Within ωB97M-V/SMD//B3LYP-D4, HCl-mediated Si–N bond cleavage in the Si(NH2)3-N(SiH3)2 cluster model of SiN_x in water (3 further explicit waters, etchant at 1 mol/L, its parts already together, direct path with no adduct) (remark: this method missed its lab check; another of the molecules may react from a side branch more easily; ωB97M-V's Si-N barriers are far below those from measured etch rates) is found to have a ΔG‡ component at 25 °C from the electronic energy in vacuum of 46.2 kJ mol⁻¹, a continuum solvation correction ΔΔG_solv to the free-energy barrier at 25 °C of 39.7 kJ mol⁻¹, a zero-point component ΔE_ZPE of the Gibbs activation energy at 25 °C of -5.9 kJ mol⁻¹, a finite-temperature enthalpy correction to the Gibbs free energy barrier (without ZPVE) at 25 °C of -0.1 kJ mol⁻¹ and a −TΔS‡ at 25 °C of 2.4 kJ mol⁻¹.

the aqueous cleavage of the Hf-N bond of HfF3-NHHf(OH)3 (a cluster model of the oxidised surface of a nitride of Hf) by F⁻ (3 further explicit waters, etchant at 1 mol/L, a path on which the metal first binds the new group) was studied in ωB97M-V/SMD//B3LYP-D4 (remark: this method missed its lab check; the metal has fewer neighbors than in many solids, so may react far more easily than its film; the metal may hold too few waters; ωB97M-V's barriers on metals are below measured ones; forms with a further bridge, which can be much lower, were left out), where its ΔG‡ component at 25 °C from the electronic energy in vacuum equals 86.0 kJ mol⁻¹, its continuum solvation correction ΔΔG_solv to the free-energy barrier at 25 °C equals -3.2 kJ mol⁻¹, its zero-point component ΔE_ZPE of the Gibbs activation energy at 25 °C equals 5.5 kJ mol⁻¹, its finite-temperature enthalpy correction to the Gibbs free energy barrier (without ZPVE) at 25 °C equals -6.6 kJ mol⁻¹ and its −TΔS‡ at 25 °C equals 15.2 kJ mol⁻¹.

the aqueous reaction of water with the SiGe model cluster GeH2(SiH3)-SiH3 that breaks the Ge–Si bond (1 further explicit water, in pure water, direct path with no adduct) was studied in ωB97M-V/SMD//B3LYP-D4 (remark: this method missed its lab check; ωB97M-V's barriers for Ge and SiGe are far above those from measured etch rates), where its ΔG‡ component at 25 °C from the electronic energy in vacuum equals 190.7 kJ mol⁻¹, its continuum solvation correction ΔΔG_solv to the free-energy barrier at 25 °C equals -19.0 kJ mol⁻¹, its zero-point component ΔE_ZPE of the Gibbs activation energy at 25 °C equals 1.6 kJ mol⁻¹, its finite-temperature enthalpy correction to the Gibbs free energy barrier (without ZPVE) at 25 °C equals -0.7 kJ mol⁻¹ and its −TΔS‡ at 25 °C equals 34.9 kJ mol⁻¹.

Within ωB97M-V/SMD//B3LYP-D4, the aqueous cleavage of the Si-N bond of Si(OH)3-NHSiH3 (a cluster model of silicon nitride) by HF2⁻ (no further explicit waters, etchant at 1 mol/L, associative path) (remark: this method missed its lab check; with so few waters the barrier may be far off; ωB97M-V's Si-N barriers are far below those from measured etch rates) is found to have a ΔG‡ component at 25 °C from the electronic energy in vacuum of 57.4 kJ mol⁻¹, a continuum solvation correction ΔΔG_solv to the free-energy barrier at 25 °C of -29.9 kJ mol⁻¹, a zero-point component ΔE_ZPE of the Gibbs activation energy at 25 °C of 6.4 kJ mol⁻¹, a finite-temperature enthalpy correction to the Gibbs free energy barrier (without ZPVE) at 25 °C of -4.4 kJ mol⁻¹ and a −TΔS‡ at 25 °C of 11.8 kJ mol⁻¹.

Within ωB97M-V/SMD//B3LYP-D4, the aqueous oxidation of the Si-Si bond of Si(NH2)3-SiH3 (a cluster model of silicon-rich nitride) by peracetic acid (3 further explicit waters, etchant at 1 mol/L, multistep oxidation) (remark: this method missed its lab check) is found to have a ΔG‡ component at 25 °C from the electronic energy in vacuum of -18.5 kJ mol⁻¹, a continuum solvation correction ΔΔG_solv to the free-energy barrier at 25 °C of -14.5 kJ mol⁻¹, a zero-point component ΔE_ZPE of the Gibbs activation energy at 25 °C of 13.4 kJ mol⁻¹, a finite-temperature enthalpy correction to the Gibbs free energy barrier (without ZPVE) at 25 °C of -1.7 kJ mol⁻¹ and a −TΔS‡ at 25 °C of 57.1 kJ mol⁻¹.

Within ωB97M-V/SMD//B3LYP-D4, Si–C bond cleavage in the SiC or SiCO cluster model SiF3-CH2CH2SiH3 by HF in aqueous solution (3 further explicit waters, etchant at 1 mol/L, associative path) (remark: this method missed its lab check) is found to have a ΔG‡ component at 25 °C from the electronic energy in vacuum of 119.5 kJ mol⁻¹, a continuum solvation correction ΔΔG_solv to the free-energy barrier at 25 °C of -33.3 kJ mol⁻¹, a zero-point component ΔE_ZPE of the Gibbs activation energy at 25 °C of -1.3 kJ mol⁻¹, a finite-temperature enthalpy correction to the Gibbs free energy barrier (without ZPVE) at 25 °C of 0.2 kJ mol⁻¹ and a −TΔS‡ at 25 °C of 51.4 kJ mol⁻¹.

Si-H bond cleavage in Si(SiH3)3-H (Si cluster model) by aqueous HF (6 further explicit waters, etchant at 1 mol/L, associative path) was studied in ωB97M-V/SMD//B3LYP-D4 (remark: this method missed its lab check), where its ΔG‡ component at 25 °C from the electronic energy in vacuum equals 60.0 kJ mol⁻¹, its continuum solvation correction ΔΔG_solv to the free-energy barrier at 25 °C equals -18.9 kJ mol⁻¹, its zero-point component ΔE_ZPE of the Gibbs activation energy at 25 °C equals -0.2 kJ mol⁻¹, its finite-temperature enthalpy correction to the Gibbs free energy barrier (without ZPVE) at 25 °C equals 0.8 kJ mol⁻¹ and its −TΔS‡ at 25 °C equals 53.2 kJ mol⁻¹.

the aqueous cleavage of the Si-O bond of Si(OSi(OH)3)F2-OSi(OH)3 (a cluster model of SiO2) by water (helped by H3PO4) (3 further explicit waters, etchant at 1 mol/L, associative path) was studied in ωB97M-V/SMD//B3LYP-D4 (remark: this method missed its lab check), where its ΔG‡ component at 25 °C from the electronic energy in vacuum equals -27.5 kJ mol⁻¹, its continuum solvation correction ΔΔG_solv to the free-energy barrier at 25 °C equals 5.2 kJ mol⁻¹, its zero-point component ΔE_ZPE of the Gibbs activation energy at 25 °C equals 7.3 kJ mol⁻¹, its finite-temperature enthalpy correction to the Gibbs free energy barrier (without ZPVE) at 25 °C equals -7.1 kJ mol⁻¹ and its −TΔS‡ at 25 °C equals 74.6 kJ mol⁻¹.

the aqueous reaction of water with the GeO2 model cluster Ge(OH)3-OGe(OH)3 that breaks the Ge–O bond (4 further explicit waters, in pure water, associative path) was studied in ωB97M-V/SMD//B3LYP-D4 (remark: this method missed its lab check), where its ΔG‡ component at 25 °C from the electronic energy in vacuum equals -51.4 kJ mol⁻¹, its continuum solvation correction ΔΔG_solv to the free-energy barrier at 25 °C equals 14.1 kJ mol⁻¹, its zero-point component ΔE_ZPE of the Gibbs activation energy at 25 °C equals 22.7 kJ mol⁻¹, its finite-temperature enthalpy correction to the Gibbs free energy barrier (without ZPVE) at 25 °C equals -10.7 kJ mol⁻¹ and its −TΔS‡ at 25 °C equals 76.9 kJ mol⁻¹.

the reaction of H3PO4 with the titanium silicate model compound TiF3-OSi(OH)3 to break the Ti–O bond under aqueous conditions (3 further explicit waters, etchant at 1 mol/L, a path on which the metal first binds the new group) was studied in ωB97M-V/SMD//B3LYP-D4 (remark: this method missed its lab check; the metal has fewer neighbors than in many solids, so may react far more easily than its film; the metal may hold too few waters; ωB97M-V's barriers on metals are below measured ones; forms with a further bridge, which can be much lower, were left out), where its ΔG‡ component at 25 °C from the electronic energy in vacuum equals 49.4 kJ mol⁻¹, its continuum solvation correction ΔΔG_solv to the free-energy barrier at 25 °C equals 0.8 kJ mol⁻¹, its zero-point component ΔE_ZPE of the Gibbs activation energy at 25 °C equals 1.6 kJ mol⁻¹, its finite-temperature enthalpy correction to the Gibbs free energy barrier (without ZPVE) at 25 °C equals -1.2 kJ mol⁻¹ and its −TΔS‡ at 25 °C equals 3.1 kJ mol⁻¹.